Simulation summary

At the DFT-PBE level, Co3 Ir1 Si4 (space group R3, rhombohedral) (remark: without LO-TO splitting) shows a highest phonon wavenumber at q = 0 (without LO–TO splitting) of 421 cm⁻¹.
According to DFT (LDA), CdZnTe2 (space group R3m) (remark: without LO-TO splitting) has a highest phonon wavenumber at q = 0 (without LO–TO splitting) of 182 cm⁻¹.
According to DFT-PBEsol, HfH2 (space group I4/mmm) (on the lattice of TiH2) (remark: without LO-TO splitting) has a highest phonon wavenumber at q = 0 (without LO–TO splitting) of 1622 cm⁻¹.
According to DFT-PBE, Co2Au (space group I4/mmm) (remark: without LO-TO splitting) has a highest phonon wavenumber at q = 0 (without LO–TO splitting) of 247 cm⁻¹.
According to DFT-PBEsol, GaAlNP (space group P3m1) (remark: without LO-TO splitting) has a highest phonon wavenumber at q = 0 (without LO–TO splitting) of 544 cm⁻¹.
According to PET-OMAD-S (machine-learned potential), a sheet of TaSe2 (remark: without LO-TO splitting) has a highest phonon wavenumber at q = 0 (without LO–TO splitting) of 268 cm⁻¹.
At the PET-MAD-S 1.6 (machine-learned potential) level, cubic CsO4Cl (space group F-43m, cubic) (biaxial ε∥ = +1.6%, (001) plane) (remark: without LO-TO splitting) shows a highest phonon wavenumber at q = 0 (without LO–TO splitting) of 1078 cm⁻¹.
At the PET-OMat-S (machine-learned potential) level, Sc2Ag5Al (space group R-3m) (remark: without LO-TO splitting) shows a highest phonon wavenumber at q = 0 (without LO–TO splitting) of 210 cm⁻¹.